Simulation summary

a free-standing (100) slab of monoclinic (P21/c) ZrO2 with 6 cation layers (2 HF(ads) per side per cell, cell area 28 Å²) was studied in r²SCAN+rVV10 (remark: not checked against measurements; sensitive to the arrangement of H), where its absolute electrostatic potential energy difference between the vacuum regions on either side of the slab equals 0.00 eV and its ionisation potential shift relative to the clean slab (measured from the bulk valence band maximum, averaged over the two faces) equals 0.15 eV.
Within LAK on r²SCAN geometries, an O atom (bonded to 1 In, 1 Ga and 1 Zn; 3.72 Å from the defect) at an O vacancy (charge 0; the missing O was bonded to 2 In and 2 Zn; nearest metals In at 1.7 Å, Zn at 2.1 Å, In at 2.2 Å, Zn at 2.6 Å and Ga at 3.2 Å) in amorphous In-Ga-Zn oxide (In:Ga:Zn = 3:1:1) (remark: such values missed their lab check; a learned potential made the glass) is found to have a ¹⁷O QCC (C_Q) of -2.64 MHz.
ZnO (wurtzite, P6_3mc) ((0001) film, -1% biaxial strain, single-domain) was studied in r²SCAN+rVV10 (remark: not checked against measurements), where its e33 equals 1.21 C/m2, its e31 equals -0.75 C/m2, its e15 equals -0.57 C/m2 and its effective piezoelectric stress coefficient e31,f of a clamped film equals -1.36 C/m2.
Within PBE0-D3(BJ)/SMD//B3LYP-D4, the aqueous cleavage of the Si-N bond of SiH(NH2)2-NHSiH3 (a cluster model of hydrogen-rich nitride or polysilazane) by water (helped by H3PO4) (3 further explicit waters, etchant at 1 mol/L, associative path) (remark: this method missed its lab check; probably overstates the barrier, as another protonated group would leave first; ωB97M-V's Si-N barriers are far below those from measured etch rates) is found to have a Gibbs free energy barrier at 25 °C (largest rise from the reactants or any preceding minimum, including off-path minima) of 62.1 kJ/mol and a log10 of the Eyring rate constant per bond (s⁻¹) at 25 °C and 1 M etchant of 1.9.
the reaction of CuCl with CH3OH to form Cu(CH3O) and HCl in the gas phase was studied in PBE0-D3(BJ)//ωB97X-D3(BJ) (remark: the same calculation in ωB97M-V missed its lab check on transition metals' reaction enthalpies), where its enthalpy change of the reaction at 298 K equals 130.6 kJ/mol.
Within HSE06 on r²SCAN geometries, an O atom (bonded to 2 In and 1 Ga at 1.83 to 2.06 Å) in amorphous InGaZnO4 (defect-free, quenched sample 5) (remark: such values missed their lab check; a learned potential made the glass) is found to have a ¹⁷O QCC (C_Q) of 5.69 MHz.
Within HSE06 on r²SCAN geometries (VASP), interstitial Cu at the extrinsic stacking fault on (111) in Si (Fd-3m) (charge +1, relative to its lowest site in the bulk) (remark: not checked against measurements; the reference site may not be converged) is found to have an E_seg (0.4 Å from the fault midplane, coordinated by 4 Si) of -0.040 eV.
Within r²SCAN-D4//ωB97X-D3(BJ), the dissociative attachment process e + IrBr3 → Br + IrBr2⁻ in the gas phase (remark: not checked against measurements) is found to have a thermodynamic energy threshold E_thr at 0 K of -0.63 eV.